First-principles data

formula; system; theory; shortest interfacial Sb-Cu bond, adsorbate Sb to substrate Cu [angstrom]
SbMe3 adsorbed on bare Cu(111); adsorbed as the whole molecule, 1.14 per square nanometre; vdW-DF2; 2.66